Computed values

BiTi2Sb in Pbcm, #57; r²SCAN; nearest-neighbour Ti–Sb distance: 2.78 Å; nearest-neighbour Ti–Bi distance: 2.89 Å
Ca2NiIr2 in Immm; r²SCAN; shortest Ir–Ir bond length: 2.45 Å; nearest-neighbour Ni–Ir distance: 2.53 Å; nearest-neighbour Ca–Ni distance: 3.04 Å
HfGa2F6 in P-3m1, #164; r²SCAN+rVV10; nearest-neighbour Hf–F distance: 2.00 Å; nearest-neighbour Ga–F distance: 2.11 Å
Zn2Se3O8 in C2/c, #15; r²SCAN; nearest-neighbour Se–O distance: 1.68 Å; nearest-neighbour Zn–O distance: 2.01 Å
MgSrSi2 in Pnma, #62; r²SCAN; shortest Si–Si bond length: 2.34 Å; nearest-neighbour Mg–Si distance: 2.71 Å; nearest-neighbour Sr–Si distance: 3.10 Å
VZrO2Cl2 in Pmm2, #25; r²SCAN+U+rVV10; nearest-neighbour Zr–O distance: 2.08 Å; nearest-neighbour V–O distance: 2.13 Å; nearest-neighbour V–Cl distance: 2.40 Å; nearest-neighbour Zr–Cl distance: 2.57 Å
Mn2Sr2RaSi4O14 in C2, #5; r²SCAN+U; nearest-neighbour Si–O distance: 1.59 Å; nearest-neighbour Mn–O distance: 1.86 Å; nearest-neighbour Sr–O distance: 2.46 Å; nearest-neighbour Ra–O distance: 2.73 Å
Zn4Au3Cu2 in C2/m, #12; r²SCAN; nearest-neighbour Au–Zn distance: 2.64 Å; nearest-neighbour Cu–Au distance: 2.68 Å; nearest-neighbour Cu–Zn distance: 2.68 Å
TaRuIrGa in I-4m2; r²SCAN; nearest-neighbour Ru–Ga distance: 2.70 Å; nearest-neighbour Ta–Ir distance: 2.70 Å; nearest-neighbour Ta–Ru distance: 2.70 Å
Ru2LaAsN in Cmcm, #63; r²SCAN; nearest-neighbour Ru–N distance: 1.89 Å; nearest-neighbour Ru–As distance: 2.51 Å; nearest-neighbour La–N distance: 2.72 Å
C15H14N2O4 in C2/c; r²SCAN+rVV10; nearest-neighbour C–H distance: 1.08 Å; nearest-neighbour C–O distance: 1.22 Å; nearest-neighbour C–N distance: 1.33 Å; shortest C–C bond length: 1.39 Å
GaRh2 in I4/mmm, #139; r²SCAN; nearest-neighbour Rh–Ga distance: 2.55 Å
TlAg2CoF8 in P2/m; r²SCAN+U; nearest-neighbour Co–F distance: 1.83 Å; nearest-neighbour Tl–F distance: 2.10 Å; nearest-neighbour Ag–F distance: 2.40 Å
Fe4Ba2CP3 in Amm2, #38; r²SCAN; nearest-neighbour Fe–C distance: 1.96 Å; nearest-neighbour Fe–P distance: 2.26 Å; nearest-neighbour Ba–P distance: 3.24 Å
AmCr4La3O12 in Pm, #6; r²SCAN+U; nearest-neighbour Cr–O distance: 1.97 Å; nearest-neighbour Am–O distance: 2.36 Å; nearest-neighbour La–O distance: 2.42 Å
CaLa2MgO in P4/mmm; r²SCAN+rVV10; nearest-neighbour Ca–O distance: 2.44 Å; nearest-neighbour La–O distance: 2.57 Å; nearest-neighbour La–Mg distance: 3.54 Å